Computed values

r²SCAN+rVV10 predicts that monoclinic C<sub>16</sub>H<sub>8</sub>N<sub>6</sub> (P2<sub>1</sub>/c) has a ΔE<sub>hull</sub> of 347 meV/atom, a cohesive energy per atom of 5.49 eV atom⁻¹ and a density ρ of 1.48 g/cm3.